Computed values

Q: What does DFT (r2SCAN) give for Mn<sub>3</sub>ZnMg<sub>2</sub>O<sub>8</sub> (space group C2/m) (remark: the magnetic order is undecided)?
A: The magnetization M is 0.00 μ_B/atom.